Calculated properties

crystal & space group & case & functional & remark & result & experiment \\
\hline
GdFe$_{4}$B & P6/mmm & (11$\bar{2}$0) face & DFT (r2SCAN) & - & electron work function 3.72 eV & - \\
Li2Mg2Ag5 & P-1 & (10-1) surface & DFT (r2SCAN) & - & electron work function 3.64 eV & - \\
NbNi & R$\bar{3}$m & - & r2SCAN+rVV10 & - & elongation of the equilibrium morphology 1; flatness of the equilibrium crystal habit 1.02; fraction of the Wulff shape covered by the predominant {hkl} family 29 %; area-weighted mean surface energy from the Wulff construction 2.872 J/m2; E$_{f}$ of a 5 nm nanoparticle 0.099 eV per atom; ECS sphericity 0.97 & - \\
SrZrO$_{3}$ & Cmcm & - & a search for hops corrected in HSE06 (with a learned potential, which alone relaxed some or all structures) & here with no correction for the supercell's size & activation energy for oxygen migration in all three dimensions by the vacancy mechanism, calculated with HSE06 0.56 eV & - \\
Nb$_{5}$Ge & Cmmm & (010) face & DFT (r2SCAN) & - & E$_{surf}$ 1.85 J/m2 & - \\
Li$_{2}$Ni$_{3}$AlO$_{6}$ & C2 & - & r2SCAN+U & - & modulus of rigidity (G) 102 GPa; elastic modulus 253 GPa & - \\
Cu15Mg8NiO32 & C2/m & - & r2SCAN+U & - & max. atomic moment 2.05 μ_B; μ$_{0M}$ 0.06 T & - \\
Cs$_{2}$ZrGe$_{3}$O$_{9}$ & P6$_{3}$/m & - & DD-r2SCANH with spin-orbit coupling & - & lowest direct band-to-band transition energy minus band gap in DD-r2SCANH 0.15 eV & - \\
bixbyite In$_{2}$O$_{3}$ & - & He$_{\mathrm{i}}$ defect & DFT (r2SCAN) & - & He binding energy (one added atom) -0.95 eV; volume occupied by a single inserted He atom 2.4 Å³; difference in total cell magnetic moment (with minus without one interstitial He atom) 0.00 μ_B & - \\
D022 TiAl$_{3}$ & I4/mmm & (112) face & DFT (r2SCAN) & - & electron work function 4.21 eV & - \\
CsErZnTe3 & Cmcm & - & hybrid DFT (HSE06) & 4f levels left out & calculated E$_{g}$^dir 2.11 eV & band gap 2.12 eV (orthorhombic, approximate) \\
MnAs$_{2}$O$_{6}$ & P$\bar{3}$1m & - & r2SCAN+rVV10 & - & cell volume per atom 10.3 A^3/atom & - \\
Li$_{2}$ZnSiS$_{4}$ & Pna2$_{1}$ & - & DFT (r2SCAN) & - & formation enthalpy -1.18 eV per atom & - \\
GdCu$_{9}$In$_{2}$ & P4/mbm & - & DFT (r2SCAN) & - & ρ$_{calc}$ 9.15 g/cm3; decomposition energy (negative if stable) 7 meV/atom; cohesive energy 3.81 eV per atom; density of states at the Fermi level 0.46 per eV per atom & - \\
BaSrTi$_{2}$O$_{6}$ & I4mm & Sr$_{\mathrm{i}}$ defect & a hydrogen-like model (on r2SCAN's band mass) & a hydrogen-like estimate & E$_{C}$ − E$_{D}$ (HSE06) 0.00 eV; deepest defect transition level measured from the nearer of the VBM and CBM (HSE06) 0.00 eV & - \\
A15 Zr$_{3}$Au & - & (310) face & DFT (r2SCAN) & - & E$_{surf}$ 1.94 J/m2 & - \\
TiSn$_{7}$O$_{16}$ & Immm & - & DFT (r2SCAN) & - & net magnetic moment μ 0.00 μ_B/atom & - \\
Y$_{3}$Co$_{4}$ & Immm & - & DFT (r2SCAN) & - & ρ$_{calc}$ 6.16 g/cm3; decomposition energy (negative if stable) 23 meV/atom; cohesive energy 4.56 eV per atom; density of states at the Fermi level 0.24 per eV per atom & - \\
O-phase Ti$_{2}$NbAl & - & (110) face & DFT (r2SCAN) & on (110), N next to Al and Ti, H to Nb and Ti & adsorption energy ΔE$_{ads}$ of NH$_{3}$ dissociated into neighboring fragments, calculated with r2SCAN -2.53 eV & - \\
La$_{27}$MgIr$_{17}$ & P1 & - & DFT (r2SCAN) & - & cell volume per atom 27.1 A^3/atom & - \\
Nb3SiC & Cmcm & (130) surface & DFT (r2SCAN) & - & E$_{surf}$ 1.95 J/m2 & - \\
Ca$_{2}$Eu$_{2}$In$_{2}$N & I4$_{1}$/amd & neutral V$_{\mathrm{N}}$ defect, nitrogen chemical potential at its upper limit & DFT (r2SCAN) & - & ΔE$_{f}$ 2.76 eV & - \\
chalcopyrite AgGaS2 & I-42d & - & r2SCAN+rVV10 & - & modulus of rigidity (G) 18 GPa; elastic modulus 50 GPa & shear modulus 19 GPa, Young's modulus 52 GPa \\
Ti$_{2}$Ga$_{3}$ & P4/m & (110) face & DFT (r2SCAN) & - & E$_{surf}$ 1.67 J/m2 & - \\